DFT results

InGeS₃ in P3̄1m
functional: HSE06
calculated electronic band gap of a single layer: 2.67 eV

lead titanium oxide in C2/m
functional: HSE06
calculated electronic band gap of a single layer: 4.18 eV

Sr₂(CN₂)I₂ in C2/m
functional: HSE06
calculated electronic band gap of a single layer: 5.20 eV

Ni₃PtSe₈ in R3̄m
functional: HSE06
calculated electronic band gap of a single layer: 0.66 eV

C₄H₆CuN₈ in P2₁/c
functional: r2SCAN+rVV10
calculated electronic band gap of a single layer: 1.95 eV
calculated lowest spin-allowed direct gap of the isolated layer: 2.04 eV

TaNS in R3̄m
functional: HSE06
calculated electronic band gap of a single layer: 1.56 eV

HfNTe in Pmmn
functional: r2SCAN+rVV10
calculated electronic band gap of a single layer: 0.00 eV

CoSnBr6 in C2/c
functional: HSE06
calculated electronic band gap of a single layer: 2.88 eV

AuAlS₂ in Cmme
functional: HSE06
calculated electronic band gap of a single layer: 4.08 eV

Pd2PtTe6 in C2/m
functional: HSE06
calculated electronic band gap of a single layer: 0.57 eV

Mn₃TiO₈ in R3̄m
functional: HSE06
calculated electronic band gap of a single layer: 3.58 eV

Au₂SeS in Cm
functional: HSE06
calculated electronic band gap of a single layer: 2.05 eV

HfPoS in P3m1
functional: r2SCAN+rVV10
calculated electronic band gap of a single layer: 0.00 eV

ZnS₂O₆F₂ in P3̄
functional: HSE06
calculated electronic band gap of a single layer: 7.52 eV

LaBrClF in R3m
functional: HSE06
calculated electronic band gap of a single layer: 5.64 eV

ZnTeI in C2/m
functional: HSE06
calculated electronic band gap of a single layer: 2.27 eV